Calculated properties

Sc2GaN3 (space group No. 139), under uniaxial strain of -3% in the [001] direction | PBE | hole mass (harmonic mean over directions) 0.363 m_e
BAs (boron arsenide) (space group No. 187) | rev-vdW-DF2 (remark: doubtful) | hole mass (harmonic mean over directions) 0.289 m_e
Al3NP2 (space group No. 156) | SCAN | hole mass (harmonic mean over directions) 0.387 m_e
TlYSe2 (space group No. 140) | r2SCAN | hole mass (harmonic mean over directions) 0.512 m_e
YScAl2N4 (space group P4mm) | SCAN | hole mass (harmonic mean over directions) 0.391 m_e
InOF (indium oxyfluoride) (space group No. 166) | LDA (remark: doubtful) | hole mass (harmonic mean over directions) 3.316 m_e
rock-salt BaSe (space group Fm-3m), -0.5% uniaxial strain along [110] | PBEsol+SOC | hole mass (harmonic mean over directions) 0.400 m_e
SiS2 (silicon disulfide) (space group No. 92) | r2SCAN | hole mass (harmonic mean over directions) 0.697 m_e
Al3P2Sb (space group No. 119) | PBEsol (remark: doubtful) | hole mass (harmonic mean over directions) 0.271 m_e
berndtite (tin disulfide) (space group No. 164) | PBE+D3 | hole mass (harmonic mean over directions) 0.628 m_e
B1 calcium selenide | PBEsol | hole mass (harmonic mean over directions) 0.374 m_e | shear modulus (Hill average) 34.87 GPa | Young's modulus (Hill average) 85.58 GPa | elastic constant C11 118.9 GPa | elastic constant C12 18.98 GPa
SiC (space group P3m1), at 7.5 GPa | mBJ | hole mass (harmonic mean over directions) 0.586 m_e [experimental value: SiC (phase not stated) at ambient pressure: hole mass 1 m_e]